## bixbyite In2O3 in Ia-3, interstitial N, charge +2, spin 1/2, about C1 symmetry, nucleus: N with 2 O at 1.34 Å and 1 In at 2.29 Å, part of the defect and with the most spin
HSE results
isotropic part of the nitrogen-14 hyperfine tensor: 41.3 MHz
dipolar hyperfine coupling T of ¹⁴N (A∥ = A_iso + 2T): 39.6 MHz
¹⁴N NQCC: 4.82 MHz
asymmetry parameter η: 0.31
N↑ − N↓ in the atom's Voronoi cell: 0.645 electrons
s-projected spin magnetization within the atom's PAW sphere: 0.022 electrons

## hydroxylated anatase TiO2(001), with 4.7 terminal OH per nm², surface O atom (bonded to H and Ti, and to Ti of the adsorbate; donating an H bond to O; 0.2 Å below the adsorbate-free surface's top heavy atom) beside the adsorbed product of the step O-H* + TiF4 → O-TiF3* + HF, coverage 0.78 per nm²
PBEsol ΔSCF on r2SCAN+rVV10 geometries results
remark: its lab check passed, but had no case like this; the real surface's full reconstruction is left out; the product may have lower forms
O 1s BE (vs. E_vac of the adsorbate-free surface, one-point calibration to experiment): 536.82 eV
ΔBE(O 1s) vs. the substrate peak: 1.13 eV

## aqueous cleavage of the Si-Ge bond of Si(OH)2-Ge on an edge of a ten-atom cage cut from silicon and capped with H, as on a (100) face, with Si elsewhere (a cluster model of SiGe) by OH⁻, associative pathway, 3 additional explicit waters, etchant concentration 1 mol/L
ωB97M-V/C-PCM//B3LYP-D4 results
remark: this method missed its lab check; the change with temperature is unreliable; ωB97M-V's barriers for Ge and SiGe are far above those from measured etch rates
lg(k/s⁻¹) per bond from Eyring theory at 80 °C and c(etchant) = 1 mol/L: 4.7

## N_O near the a-Al2O3/a-InGa3Zn2O8 interface, a-Al2O3 side, 1.8 Å from interface 1, local coordination 2 Al + 1 Ga
HSE results
remark: one site in one model
net spin polarization N↑ − N↓ in charge state 0: 1 Bohr magnetons
minimum bond length at the N atom (N–Al bond), charge state 0: 1.950 Å
atomic charge of N in the intrinsic atomic orbital basis, charge state 0: -0.69 e
maximum Hirshfeld spin moment on a single atom (N), charge state 0: 0.75 Bohr magnetons